transition-state theory on r2SCAN+rVV10 with PBEsol's prefactor predicts that one Zn adatom at the A step of Hf(0001), the step with a square microfacet (remark: this method missed its lab check on barriers; the slab's magnetism may be an artefact) has a step-edge diffusion hop rate per path along the lower side of the step at 25 °C of 140000 s⁻¹, a step-edge diffusion hop rate per path along the lower side of the step at 100 °C of 4.2e+06 s⁻¹, a step-edge diffusion hop rate per path along the lower side of the step at 250 °C of 2.1e+08 s⁻¹ and a step-edge diffusion hop rate per path along the lower side of the step at 400 °C of 1.8e+09 s⁻¹.
r2SCAN gives an O atom (bonded to 3 Ga; 3.67 Å from the defect) at an O vacancy holding one H (charge -1; as H on metal; the missing O was bonded to 1 In and 3 Ga; nearest metals Ga at 1.7 Å, Ga at 1.9 Å, Ga at 2.2 Å, In at 2.5 Å and Ga at 3.4 Å) in amorphous In-Ga oxide (In:Ga = 1:2) (remark: such values missed their lab check; a learned potential made the glass; it may ionize in a larger cell; metals trap two of the electrons, and in HSE06 such forms are almost never as stable as charge +1; the sign means little, as η is near 1) a ¹⁷O quadrupolar coupling constant C_Q of -2.74 MHz and an electric-field-gradient (EFG) asymmetry η of 0.93.